Computed values

Compound  Symmetry  System  Theory  Remark  Result
BaTiAs2  P63/mmc  +3.6% biaxial strain in the (0001) plane, other dimensions held  HSE  -  density of states within about 0.2 eV of the Fermi level 0.159 states/eV per atom; energy relative to the unstrained cell 26.27 meV/atom; mean in-plane stress, positive in tension 4.433 GPa
ordered Si₀.₅Ge₀.₂₅Sn₀.₂₅  P3m1  at p = 1.5 GPa  r²SCAN  -  density of states within about 0.2 eV of the Fermi level 0.083 states/eV per atom
PdCu  P6̄m2  -  vdW-DF2  -  density of states within about 0.2 eV of the Fermi level 0.525 states/eV per atom; mean Fermi velocity 5.676 10⁵ m/s; Drude plasma energy (mean over directions) 5.760 eV; Drude plasma energy (in the basal plane) 5.965 eV; Drude plasma energy (along c) 5.328 eV; resistivity times mean free path, ρλ (mean over directions) 9.604 10⁻¹⁶ Ω m²
MnIn  P6/mmm  under uniaxial strain of +2% in the [112̄0] direction, other dimensions fixed  optB86b-vdW  -  density of states within about 0.2 eV of the Fermi level 1.231 states/eV per atom; spin polarisation near the Fermi level -53.76 %; largest spin moment on one atom 3.230 μB
TaWSi₂C₄  P3m1  -  HSE  -  density of states within about 0.2 eV of the Fermi level 0.228 states/eV per atom
iron monoboride  P6̄m2  -  GGA-PBEsol  -  density of states within about 0.2 eV of the Fermi level 0.440 states/eV per atom; mean Fermi velocity 3.624 10⁵ m/s
LaZrN₂  R3̄m  -  rev-vdW-DF2  -  density of states within about 0.2 eV of the Fermi level 0.266 states/eV per atom; mean Fermi velocity 7.398 10⁵ m/s
IrCoSi2  Pmn21  -  HSE  -  density of states within about 0.2 eV of the Fermi level 0.106 states/eV per atom
YPb₂  Cmcm  -  GGA-PBEsol  -  density of states within about 0.2 eV of the Fermi level 0.496 states/eV per atom
MgLaAgSi₂  I4̄m2  -  r²SCAN  -  density of states within about 0.2 eV of the Fermi level 0.420 states/eV per atom; Drude plasma energy (along c) 3.297 eV; resistivity times mean free path, ρλ (mean over directions) 25.61 10⁻¹⁶ Ω m²; resistivity times mean free path, ρλ (in the basal plane) 28.68 10⁻¹⁶ Ω m²; resistivity times mean free path, ρλ (along c) 21.09 10⁻¹⁶ Ω m²
Al5P2As2Bi  R3m  -1.5% biaxial strain in the (0001) plane  GGA-PBEsol  -  density of states within about 0.2 eV of the Fermi level 0.102 states/eV per atom; energy relative to the unstrained cell 4.496 meV/atom; mean in-plane stress, positive in tension -1.985 GPa
nickel trialuminide  Pmmm  -  HSE  -  density of states within about 0.2 eV of the Fermi level 0.335 states/eV per atom
RhAgCu₄  F4̄3m  -  HSE  -  density of states within about 0.2 eV of the Fermi level 0.279 states/eV per atom; shear modulus (Hill average) 53.75 GPa; Young's modulus (Hill average) 142.8 GPa; elastic constant C11 193.5 GPa; elastic constant C12 110.9 GPa; elastic constant C44 64.08 GPa
platinum monogermanide  P2₁3  -  LDA  -  density of states within about 0.2 eV of the Fermi level 0.327 states/eV per atom
Ga3Al5  Cmmm  -  HISS+SOC  doubtful: it relaxed to a cell whose proportions differ from the given one's by over 8%  density of states within about 0.2 eV of the Fermi level 0.334 states/eV per atom
MgLuPdAg  F4̄3m  -  TM  -  density of states within about 0.2 eV of the Fermi level 0.599 states/eV per atom; mean Fermi velocity 6.648 10⁵ m/s
TiSnTe₄  P3m1  -  r²SCAN+D3(BJ)  -  density of states within about 0.2 eV of the Fermi level 0.428 states/eV per atom
SrAlLaIn  P4mm  -  LAK  -  density of states within about 0.2 eV of the Fermi level 0.567 states/eV per atom
TaMoPt2  Pmmm  -  LDA  -  density of states within about 0.2 eV of the Fermi level 0.784 states/eV per atom; mean Fermi velocity 3.745 10⁵ m/s
ZrPtSn  P6̄2m  -  HSE  doubtful: the average over energy may be far from the value at the Fermi level itself, and can even change the other way  density of states within about 0.2 eV of the Fermi level 0.444 states/eV per atom
Pd₂AuZn₃  P4/mmm  at p = 2.5 GPa  HISS  -  density of states within about 0.2 eV of the Fermi level 0.196 states/eV per atom
Co3CuAl2  P4mm  -  GGA-PBEsol  -  density of states within about 0.2 eV of the Fermi level 0.688 states/eV per atom; spin polarisation near the Fermi level -32.11 %; shear modulus (Hill average) 87.90 GPa; Young's modulus (Hill average) 227.4 GPa; elastic constant C11 256.0 GPa; elastic constant C12 136.9 GPa
Pd3In  Pm-3m  -1.5% biaxial strain in the (111) plane  r²SCAN+SOC  -  density of states within about 0.2 eV of the Fermi level 0.708 states/eV per atom; mean Fermi velocity 3.921 10⁵ m/s; energy relative to the unstrained cell 6.439 meV/atom; mean in-plane stress, positive in tension -4.428 GPa
Ta4NbW5  P4/mmm  -  LDA (VWN)  -  density of states within about 0.2 eV of the Fermi level 0.689 states/eV per atom
ordered AuTe₀.₅S₀.₅  Cmc2₁  -  OFR2  doubtful: it relaxed to a cell whose proportions differ from the given one's by over 8%  density of states within about 0.2 eV of the Fermi level 0.150 states/eV per atom
Pd₂AgGa₂  P3̄m1  -  LDA (VWN)  -  density of states within about 0.2 eV of the Fermi level 0.361 states/eV per atom
Ru2Mo3N5  P-6m2  -  HSE  -  density of states within about 0.2 eV of the Fermi level 0.537 states/eV per atom
Sc₂Ni₂Si  Immm  -  LDA  -  density of states within about 0.2 eV of the Fermi level 0.784 states/eV per atom
SrAu₂MgSn  I4̄m2  -  HSE  -  density of states within about 0.2 eV of the Fermi level 0.436 states/eV per atom; shear modulus (Hill average) 21.13 GPa; Young's modulus (Hill average) 56.99 GPa; elastic constant C11 94.75 GPa; elastic constant C12 33.14 GPa; elastic constant C13 55.55 GPa
TaPd₂Ni  P4/mmm  -  LDA  -  density of states within about 0.2 eV of the Fermi level 1.627 states/eV per atom; mean Fermi velocity 1.950 10⁵ m/s; largest spin moment on one atom 0.000 μB
BaLaAu₂Sn₂  P3̄m1  -  WC  -  density of states within about 0.2 eV of the Fermi level 0.424 states/eV per atom
SrMgCuGa  R3m  -  r²SCAN+SOC  -  density of states within about 0.2 eV of the Fermi level 0.556 states/eV per atom